Computed values

Q: What does PBEsol give for In3 Ir2 Mg3 Rh1 in P-62m, No. 189?
A: The bulk modulus K is 117 GPa.